Task: estimate the MS1 result for monoclinic palladium gold indium antimonide Pd₃Au₃InSb (Pm, monoclinic).
Answer: enthalpy of formation -0.29 eV per atom

Task: estimate the DFT-PBEsol result for a neutral Au-site vacancy (V_Au) in cubic magnesium gold nitride Mg₃AuN (Pm3̄m, cubic) (40-atom supercell, elemental reference states) (remark: doubtful).
Answer: E_form 1.76 eV

Q: What does r2SCAN+D3(BJ) give for Hf substituting for Ti in Ti2Si3C5 (I-4m2) (1 in 10) (remark: doubtful: the cell isn't fully relaxed)?
A: The substitutional energy is 0.19 eV.

Task: estimate the BLYP result for a (100)-oriented tetragonal intermetallic W₂IrRh surface (I4/mmm, tetragonal) (9.7 Å thick film).
Answer: electronic density of states near the Fermi level (within about 0.2 eV) 0.837 states/eV per atom

Task: estimate the r2SCAN+D3(BJ) result for monoclinic Hf2 P1 Se2 (C2/m, monoclinic).
Answer: unit-cell parameter a 6.388 angstrom, cell length b 3.689 angstrom, c-axis lattice parameter 9.447 angstrom, theoretical density 8.358 g/cm^3, avg. NN distance rNN 2.625 angstrom and mean nearest-neighbour (NN) distance of selenium for a coordination number of 3 2.655 angstrom

Task: estimate the hybrid DFT (HSE06) result for tetragonal intermetallic Au₂AgIn (I4̄m2, tetragonal) (remark: doubtful: it includes the strain energy of another functional's geometry).
Answer: enthalpy of formation -0.16 eV per atom

Task: estimate the HSEsol result for a (100)-oriented tetragonal intermetallic RhNi₃ surface (I4/mmm, tetragonal) (5.3 Å thick film) (remark: doubtful).
Answer: work function Φ 4.49 eV

Q: What does HISS give for the (100) surface of Ta5Au (Cmmm) (5.1 Å film)?
A: The electronic density of states near the Fermi level (within about 0.2 eV) is 0.617 states/eV per atom.

Task: estimate the DFT (r2SCAN) result for a neutral Cu interstitial in In4P2AsSb (Cm) (32-atom cell).
Answer: calculated energy separation between the highest filled and lowest empty states 0.000 eV

Q: What does r2SCAN+rVV10 give for P substituting for O (next to 2 Ge) in Ba2CuGe2O7 (P-421m) (1 in 28)?
A: The calculated widest gap in the density of states around EF is 0.965 eV and the calculated energy separation between the highest filled and lowest empty states is 0.647 eV.

Q: What does DFT (r2SCAN) give for tetragonal intermetallic Ir₅Co₄ (I4/mmm, tetragonal) (remark: not the ground state)?
A: The electronic density of states near the Fermi level (within about 0.2 eV) is 1.104 states/eV per atom, the spin polarization around the Fermi energy is -12.75 % and the maximum local spin moment is 1.974 Bohr magnetons.

Task: estimate the r2SCAN+SOC result for a (100)-oriented monoclinic intermetallic Mg₃La₂Pd₂ surface (C2/m, monoclinic) (9.6 Å thick film).
Answer: work function Φ 2.92 eV

Q: What does DFT (r2SCAN) give for a (110)-oriented cubic intermetallic TaRhCuGa surface (F4̄3m, cubic) (4.3 Å thick film)?
A: The specific surface energy is 1.89 J/m2.

Task: estimate the DFT (r2SCAN) result for MgSc2Pd3 (P4/mmm).
Answer: atomic volume 17.2 A^3/atom

Q: What does SCAN+rVV10 give for a Bi dopant on a Ge site (Bi_Ge) in tetragonal platinum germanide Pt₂Ge (I4/mmm, tetragonal) (1/8 substitution) (remark: doubtful: it includes the strain energy of another functional's geometry)?
A: The substitutional energy is 2.37 eV.

Task: estimate the TM result for Hf3ZrO8 (P-42m) (remark: doubtful: it includes the strain energy of another functional's geometry).
Answer: formation energy referenced to the P4/nbm phases of ZrO₂ and HfO₂ 1.742 meV atom⁻¹

Q: What does hybrid DFT (HSE06) give for a neutral I-site vacancy (V_I) (next to 1 Ga, 3 In and 2 Na) in monoclinic sodium indium gallium iodide NaIn₂GaI₄ (P2/m, monoclinic) (32 atoms/cell) (remark: doubtful: a hybrid seldom loses a moment, so this one has probably kept a false state from its start)?
A: The calculated widest gap in the density of states around EF is 1.318 eV, the calculated energy separation between the highest filled and lowest empty states is 0.000 eV, the total magnetic moment per cell is 0.000 Bohr magnetons and the maximum local spin moment is 0.000 Bohr magnetons.

Task: estimate the PET-OMat-S (machine-learned potential) result for a Pt dopant on a Pd site (Pt_Pd) in orthorhombic intermetallic Ba₄PdAg₃ (Pmm2, orthorhombic) (1/4 substitution).
Answer: substitutional energy -0.42 eV

Task: estimate the DFT (r2SCAN) result for a (110)-oriented cubic intermetallic CaMgAgGa surface (F4̄3m, cubic) (9.8 Å thick film) (remark: doubtful).
Answer: electronic density of states near the Fermi level (within about 0.2 eV) 0.347 states/eV per atom

Task: estimate the PET-OMAD-S (machine-learned potential) result for neutral antisite Pd on the Au sublattice (Pd_Au) (next to 1 Al, 7 Au and 4 Pd) in monoclinic intermetallic PdAu₃Al (C2/m, monoclinic) (30-atom supercell, elemental reference states).
Answer: E_form -0.25 eV

Task: estimate the DFT (r2SCAN) result for In5AlAs6 (C2).
Answer: unit-cell parameter a 6.034 angstrom, cell length b 18.09 angstrom and c-axis lattice parameter 6.033 angstrom

Q: What does rMS-RPBEl give for a (100)-oriented monoclinic magnesium boride Mg₂B surface (C2/m, monoclinic) (10.8 Å thick film)?
A: The specific surface energy is 1.04 J/m2.

Q: What does DFT (r2SCAN) give for a Ge dopant on a B site (Ge_B) (next to 1 C) in rhombohedral B6 C1 (R3̄m, rhombohedral) (1/48 substitution)?
A: The electronic density of states near the Fermi level (within about 0.4 eV) is 0.058 states/eV per atom.

Q: What does DFT (r2SCAN) give for monoclinic intermetallic Nb₂W₆Mo₃ (C2/m, monoclinic)?
A: The unit-cell parameter a is 28.72 angstrom, the cell length b is 4.489 angstrom, the c-axis lattice parameter is 2.762 angstrom, the theoretical density is 14.73 g/cm^3, the avg. NN distance rNN is 2.735 angstrom and the ∠(a, c) of the conventional cell is 93.77 deg.